Calculated properties

Q: What does rev-vdW-DF2 give for H/RuAl(100) (Al-terminated surface) (9.8 H/nm² adlayer (7 per cell), weakest-bound atom in its most stable position, in the presence of the other adatoms)?
A: The H local vibrational mode (LVM) frequency, lowest of three, host frozen is 406 1/cm, the vibrational wavenumber of H in the frozen host (intermediate mode of three) is 636 1/cm and the H vib. freq. (fixed host, max. of 3 modes) is 1717 1/cm.

Q: What does r2SCAN + T-matrix and Boltzmann transport give for the point defect F$_{P}$ in zinc-blende AlP (off-centre F configuration with q = +2, phonon–electron scattering omitted) (remark: this method missed its lab check on dopants that give free carriers; the defect's scattering is probably a little low)?
A: The defect density required to reduce the lattice thermal conductivity by 10% at 300 K is 4.2e+18 cm^-3 and the defect density required to reduce the lattice thermal conductivity by 50% at 300 K is 5.3e+19 cm^-3.